crystal, symmetry, method, calculated electronic band gap [eV]
CrS (chromous sulfide), "I4/m, no. 87", HSE, 0.38